{"compound": "monoclinic CdClSbSe2", "space_group": "C2/m", "method": "r2SCAN", "directionally averaged hole effective mass (harmonic mean) [m_e]": 0.875, "polycrystalline shear modulus in the Voigt-Reuss-Hill approximation [GPa]": 16.10, "Hill Young's modulus EH [GPa]": 40.53, "VRH Poisson's ratio": 0.259, "aggregate compressional wave velocity VP [km s⁻¹]": 3.073}
{"compound": "tetragonal Co2Ga2Hf2IrRh", "space_group": "P-4m2", "method": "HSE06", "calculated E_gap [eV]": 0.00}